Simulation summary

r²SCAN run on HfTaCuAl3 (R3m, #160) finished: formation energy from the elements = -0.46 eV/atom
HSE06 run on Mg5Al2Te4Se4 (I-4m2, #119) finished: calculated smallest valence-to-conduction band separation at the same k-point = 2.83 eV, calculated E_gap with SO coupling = 2.65 eV
r²SCAN+rVV10 run on NaCa3MnMo3O16 (P-4, #81) finished: formation energy from the elements = -2.45 eV/atom
r²SCAN run on Zr6Co5Bi6 (Pmm2, #25), neutral missing Zr atom finished: ΔM_tot per vacancy = 0.00 μB
r²SCAN+rVV10 run on Cs2LiAlAsP (P-1, #2) finished: B_0 = 18 GPa
r²SCAN run on RhZnAl2 (P-3m1) finished: formation energy from the elements = -0.65 eV/atom
r²SCAN run on MgAl4GeN6 (Pmn2_1, #31) finished: atomic volume = 10.8 Å^3/atom
r²SCAN0 run on Er6MnAl5O18 (P2_1, #4) (remark: 4f moments left out; the magnetic order is undecided) finished: net spin moment = 0.13 μB/atom
r²SCAN run on CsC6O3NH4(102) surface (P2_1/c, #14) finished: γ_surf = 0.09 J m⁻²
G0W0 from r²SCAN run on NaSiSe2 (P2/c, #13), start: r²SCAN finished: lowest direct QP gap from one-shot GW starting from r2SCAN = 3.47 eV, ΔE_g (direct minus fundamental, G0W0 from r²SCAN) = 0.00 eV
HSE06 run on MgBe2S3 (Cmc2_1, #36) finished: atomic volume = 16.7 Å^3/atom
r²SCAN+rVV10 run on InGa3Se5(101) surface (C2, #5) finished: γ_surf = 0.30 J m⁻²